Simulation summary

Q: What does MACE-MPA-0 (machine-learned potential) give for intermetallic GdZnSn2 (space group P4/nmm, no. 129)?
A: The volume per atom is 24 Å³ per atom.

Task: estimate the r2SCAN+D3(BJ)-ATM result for Ag9Cu3Sn4 (space group Pm) (remark: doubtful: the k-mesh, or the interpolation on it, may be too coarse).
Answer: electronic DOS in a window of about ±0.4 eV centered on the Fermi energy 0.274 states/eV per atom

Q: What does r²SCAN give for the (100) surface plane of ordered GaP0.6As0.4 (space group C2, no. 5) (t_film = 8.7 Å)?
A: The electron affinity (EA) is 3.8 eV.

Task: estimate the LAK result for Tl5AgO2S (space group P4/mmm, no. 123).
Answer: calculated band gap 0.0 eV

Q: What does HLE16 give for a Cl_{O} center (site 1 of 3) in a sheet of SnI2O6F2 (1 out of 18) (remark: doubtful)?
A: The electron affinity (EA) is 7.1 eV.

Task: estimate the HSE12s result for the (110) surface plane of intermetallic PtCu2Al (space group F-43m, no. 216) (t_film = 4.2 Å).
Answer: calculated band gap 0.0 eV

Task: estimate the GGA-PBEsol result for a W_{Ir}× center (site 3 of 3) in intermetallic WIr2Co (space group Amm2, no. 38) (calculated in a cell of 32 atoms).
Answer: electronic DOS in a window of about ±0.4 eV centered on the Fermi energy 0.710 states/eV per atom, spin polarisation near the Fermi level 0.35 % and highest spin magnetic moment among all atomic sites 0.499 μ_B

Q: What does r2SCAN+D3(BJ) give for a Ga_{As}× center (site 1 of 2) in Ga3As2Sb (space group R3, no. 146) (calculated in a cell of 24 atoms)?
A: The calculated highest occupied to lowest unoccupied eigenvalue gap is 0.000 eV.

Task: estimate the HSEsol result for a sheet of P2WO8 (space group P-3m1) (1 layer).
Answer: electron affinity (EA) 8.1 eV

Task: estimate the TPSS result for intermetallic Au5Sn (space group C2/m, no. 12).
Answer: electronic DOS in a window of about ±0.4 eV centered on the Fermi energy 0.289 states/eV per atom

Q: What does HSE12s give for the (100) surface plane of NiTa2O6 (nickel tantalate) (space group P42/mnm, no. 136) (t_film = 4.7 Å)?
A: The total magnetic moment per atom is 0.2 Bohr magnetons per atom.

Q: What does r²SCAN give for a Ga_{Sn} center in intermetallic Ta2V3Sn (space group P63/mmc, no. 194) (doped with 16.7% gallium)?
A: The electronic DOS in a window of about ±0.4 eV centered on the Fermi energy is 1.083 states/eV per atom.